DFT results

Compound	Case	Method	Remark	Core-level In 3d binding-energy shift (relative to its element's mean in the defect-free film) [eV]
amorphous InGaZnO4 (cooled at 270 K/ps)	In atom (with a share of the trapped electrons; neighbours O at 2.05, 2.12, 2.17 and 2.18 Å; nearest metal In at 3.05 Å; 4.28 Å from the defect) at interstitial H (charge -1; as a hydroxyl; nearest metals Zn at 2.3 Å, In at 2.5 Å, In at 2.6 Å, In at 2.7 Å and In at 2.9 Å)	LAK ΔSCF on r²SCAN geometries	not checked against measurements; a learned potential made the glass; metals trap two of the electrons, and in HSE06 such forms are almost never as stable as charge +1; without the cell's charged background, about 0.2 eV higher per unit of positive charge	-0.42